{"compound": "the reaction Ta(CH3O)3(NH)* → Ta(CH3O)2(NH)* + CH3O* on N-terminated ε-TaN(10-11)", "method": "r²SCAN+rVV10//rev-vdW-DF2", "remark": "the same calculation in rev-vdW-DF2 missed its lab check", "activation barrier relative to the adsorbed reactant [eV]": 0.62}